Q: What does ωB97M-V//PBE0-D3(BJ) give for gaseous CoCl2(NH3)?
A: The ground-state multiplicity is 4.

Q: What does HSE06 on r²SCAN+rVV10 geometries give for wurtzite ZnO with Li on 8.33% of the cation sites and Ga on 8.33% of the cation sites (stress-free, one quasi-random Zn40Li4Ga4O48 cell) (remark: this method missed its lab check)?
A: The calculated electronic band gap (counting any defect levels) is 2.38 eV.

Q: What does harmonic transition-state theory on optB88-vdW//rev-vdW-DF2 give for the dissociation of adsorbed SiO into adsorbed O and Si on Rh(111) (remark: the same calculation in rev-vdW-DF2 missed its lab check on barriers)?
A: The decadic logarithm of the forward rate coefficient in s⁻¹ at 200 °C is 1.1, the decadic logarithm of the forward rate coefficient in s⁻¹ at 300 °C is 3.1, the decadic logarithm of the forward rate coefficient in s⁻¹ at 400 °C is 4.4, the log10 of the reverse reaction rate per site in s⁻¹ at unit coverages and 300 °C is 7.2 and the log10 of the reactive sticking probability at 300 °C is 0.0.

Task: estimate the ωB97X-D3(BJ) result for an intermediate in the gas-phase ligand-exchange reaction Al(C₂H₅)₃ + BH₃ → AlH(C₂H₅)₂ + BH₂CH₂CH₃ (2S+1 = 1, both reactant-side and product-side bonds present).
Answer: Al–C distance (bond broken in the reaction) 2.21 Å, MBO of the Al–C bond that breaks in the reaction 0.40, B–H distance (bond broken in the reaction) 1.29 Å, MBO of the B–H bond that breaks in the reaction 0.54, Al–H distance (bond formed in the reaction) 1.75 Å and bond order (Mayer) of the Al–H bond formed on going from reactants to products 0.42

Q: What does HSE06 give for an O vacancy with 2 N in place of 2 O beside it near the interface of amorphous Al₂O₃ on amorphous In₃GaZn₂O₈ (0.4 Å deep in a-Al₂O₃, measured from interface 1) (remark: one site in one model; this method missed its lab check)?
A: The 14N isotropic hyperfine interaction at the main spin-bearing atom, charge state +1 is 29.3 MHz.

Q: What does CCSD(T) with measured sublimation enthalpies and rev-vdW-DF2's formation energy of the solid give for the reaction 3 Rh(acac)(CO)2(g) + 8 SiH2I2(g) → Rh3Si4(s) + 4 SiI4(g) + 3 CH3CCH(g) + 3 CH2CO(g) + 6 CO(g) + 13/2 H2(g) + 3 H2O(g) (acac: acetylacetonate)?
A: The enthalpy change of the reaction at 298 K is 3.97 eV.

Q: What does CCSD(T)//ωB97X-D3(BJ) give for the electron-impact fragmentation of VO(NH₂) gas into the positive ion VO⁺ and the negative ion NH₂⁻ (remark: not checked against measurements; some of this molecule's thresholds have a large triples correction)?
A: The thermodynamic threshold energy at 0 K is 9.96 eV.

Task: estimate the r²SCAN ΔSCF on r²SCAN+rVV10 geometries result for a Ti atom (bonded to 4 O, and to O of the surface) of intact adsorbed Ti(OMe)4 on amorphous Al2O3 with 7.2 OH per nm² (coverage 0.90 per nm²) (remark: not checked against measurements; one small patch, and a learned potential made the glass; the surface is metastable, as it has a lower form; less sure for a transition metal in a compound).
Answer: initial-state part of the Ti 2p3/2 shift (relative to Ti bonded to 4 O in gaseous Ti(OMe)4) 1.38 eV

Q: What does r²SCAN+rVV10//rev-vdW-DF2 give for the reaction Ti(N(CH3)2)3(NH2)(Cp)* → Ti(HN(CH3)2)(N(CH3)2)2Cp(NH)* on N/Ti-terminated TiN(100) (remark: the same calculation in rev-vdW-DF2 missed its lab check; further bonds break past the saddle)?
A: The forward barrier Ea,fwd, referenced to the adsorbed reactant is 1.49 eV.

Q: What does optB88-vdW//rev-vdW-DF2 give for the SiClN(CH₃)₂* → SiN(CH₃)₂* + Cl* step on the Si-terminated PtSi(011) slab (axes b < a < c) (remark: not checked against measurements)?
A: The ΔE of reaction with adsorbates at infinite separation is -0.21 eV.

Task: estimate the optB88-vdW on rev-vdW-DF2 geometries result for an ordered monolayer of the phosphonic acid C11H25O3P (R-PO(OH)2 → RPO3H* + H*, R = undecyl, H* on a surface anion) on HfO₂(001) (monoclinic, clean surface) (1-molecule cell, 3.79 molecules/nm²) (remark: not checked against measurements; includes a rearrangement of the surface).
Answer: monolayer formation energy per molecule from the uncoated substrate and the vapor (negative values favorable) -4.76 eV

Task: estimate the r²SCAN on r²SCAN+rVV10 geometries result for reacted SiH3(NMe2) (split into C2H6NSi (on Ru) and 3 × H (on Ru)) on bare Ru(0001) slab (adsorbate coverage of 0.99 per nm²) (remark: other products may be lower).
Answer: work function of the adsorbate-covered surface 4.13 eV